According to r2SCAN meta-GGA, P solute at the (112̄3)[11̄00] symmetrical tilt grain boundary in hcp Ru (most open Ru substitutional site, solute coverage 1/0.83 nm⁻²) (remark: this method missed its lab check) has an E_seg relative to a substitutional site in bulk Ru (negative if bound) of -0.97 eV.